Formula, Space group, Theory, Shear modulus [GPa], E-modulus [GPa]
Y-V-Sn compound YV6Sn6, "P6/mmm, hexagonal", r2SCAN+rVV10, 91.5, 223